First-principles data

formula, symmetry, functional, remark, enthalpy of formation [eV/atom]
Bi4Si3O12, I-43d, LDA, -, -2.16
hexagonal CuIr, "P-6m2, no. 187", SCAN, -, 0.13
WSeO6, Pmma, r2SCAN, doubtful: it includes the strain energy of another functional's geometry, -1.07
WSMoO9, P2/m, revTPSS, doubtful: it includes the strain energy of another functional's geometry, -1.21